DFT results

| Formula | Space group | System | Method | Remark | Result |
|---|---|---|---|---|---|
| CoSi2(111) (bare, Si-Co-Si termination) | - | surface Co atom (bonded to 7 Si, and to Si of the adsorbate; 0.6 Å below the adsorbate-free surface's top heavy atom) beside intact adsorbed SiH2, coverage 0.91 per nm² | r2SCAN+rVV10 | - | minimum bond distance r_min(Co–Si) 2.26 angstrom; maximum Co–Si bond length 2.37 angstrom; interatomic distance of the Co-Si bond (substrate to adsorbate) 2.26 angstrom |
| amorphous SiO2 surface bearing 4.1 OH groups per nm² | - | MoO2Cl2 adsorbed on a full inhibitor layer of 1,3-dimethylimidazol-2-ylidene (bound by IMe + H* → C5H9N2*; 0.7 per nm²), 1.45 nm² cell | rev-vdW-DF2//r2SCAN+rVV10 | not checked against measurements; includes a rearrangement of the surface; one patch of a glass that a learned potential made; the slab has a lower form | molecular adsorption energy (negative if bound) -1.26 eV |
| magnesium–potassium neutral-atom pair in isolation | - | lowest electronic state found, relative to the separate atoms | scalar-relativistic MP2 | not checked against measurements | interaction potential at an internuclear distance of 1.5 Å 13.38 eV; interaction potential at an internuclear distance of 1.6 Å 10.04 eV; interaction potential at an internuclear distance of 1.8 Å 6.129 eV; interaction potential at an internuclear distance of 2 Å 4.033 eV; interaction potential at an internuclear distance of 2.2 Å 2.680 eV; interaction potential at an internuclear distance of 2.4 Å 1.754 eV |
| anion-substituted WZ AlN ([P] = 4.17% of anions) | - | stress-free, Al48P2N46 cell | r2SCAN+rVV10 | - | (Z*_11 + Z*_22)/2 of Al, mean, with axis 3 along c 2.54 e; mean Z*_∥(Al), parallel to c 2.72 e; (Z*_11 + Z*_22)/2 of N, mean, with axis 3 along c -2.58 e; mean Z*_∥(N), parallel to c -2.73 e; (Z*_11 + Z*_22)/2 of P, mean, with axis 3 along c -1.61 e; mean Z*_∥(P), parallel to c -2.41 e |
| Al | Fm-3m | free-standing 0.69 nm thick (111) film, 3 atomic layers, with 7.3 H atoms/nm² adsorbed in an ordered layer on the top face, 300 K, current along [1-21] | PBEsol on rescaled r2SCAN geometries | not checked against measurements | ballistic-limit G/W 8.10 G₀/nm; ballistic electrical conductance divided by cross-section area 0.902 ×10¹⁵ S/m²; (G_bal/A)/(G_bal/A)_bulk 0.601; bulk-normalized conductivity (CRTA, same τ as bulk) 0.379; G_bal/G_bal,clean along the same crystal direction 0.712 |
| gas-phase dissociative ionization e⁻ + AlF3(thf) → AlF2(thf)⁺ + F + 2 e⁻ | - | thf: tetrahydrofuran | r2SCAN-D4//ωB97X-D3(BJ) | not checked against measurements | thermochemical threshold at 0 K 12.88 eV |
| InGaZnO4 (amorphous) | - | O atom (bonded to 1 In, 1 Ga and 1 Zn; 3.01 Å from the defect) at an O vacancy holding two H (charge 0; as two H on metals; the missing O was bonded to 1 In, 1 Ga and 1 Zn; nearest metals Ga at 1.9 Å, Zn at 2.3 Å, In at 2.5 Å, Ga at 2.8 Å and Ga at 3.1 Å) | r²SCAN | such values missed their lab check; a learned potential made the glass; includes a lasting rearrangement of the glass | ¹⁷O quadrupolar coupling constant C_Q -3.46 MHz; η (EFG) 0.73 |
| 2-ML-thick Ir film grown pseudomorphically on Ru(0001) | - | - | r2SCAN+rVV10 | the program warned about an electronic state; the added element's arrangement is assumed | work function Φ 5.75 eV |
| the gas-phase ligand exchange SiF4 + BH3 → SiHF3 + BH2F | - | - | PBE0-D3(BJ)//ωB97X-D3(BJ) | not checked against measurements | reaction enthalpy ΔH_r (298 K) -10.6 kJ mol⁻¹ |
| free-standing 1T-HfSe2 monolayer with H at the Se site | - | - | dielectric-dependent range-separated hybrid r2SCAN | a shallow level, mostly set by the cell's size; depends on the cell's size; such values missed their lab check | charge-state transition level (+/0) referenced to the VBM 1.49 eV; charge-state transition level (+/0) under the CBM 0.57 eV; CTL (+1/0) w.r.t. vacuum -5.00 eV |
| hydrogen-terminated silicon (110) with one Si-H bond per top-layer atom | - | etch step (*Si)(*SiH)2Si(OH) + H2O(g) + H2O(g) → (*SiH)2Si(OH)2 + *SiH + H2O(g) (H2O breaking the Si-Si back bond, with a second H2O as the proton's relay), 1.25 nm² cell | rev-vdW-DF2//r2SCAN+rVV10 | r2SCAN+rVV10 missed its lab check on barriers; a higher saddle may lie on the way | activation energy from the adsorbed state 1.67 eV; relative TS energy (separated reactants = 0) 0.89 eV; E_a,rev (from adsorbed products) 1.77 eV |
| AlN(0001) with 3/4 ML NH2 and 1/4 ML NH3 on the top-layer Al atoms | - | reaction N-H* + RuCp2 → N-Ru(C5H5)* + CpH (RuCp2 = bis(cyclopentadienyl)ruthenium), 1.00 nm² cell | rev-vdW-DF2//r2SCAN+rVV10 | not checked against measurements; the gaseous product is hardly bound there; the polar slab has an unscreened field | energy change of reaction from isolated reactants to adsorbed products 3.02 eV |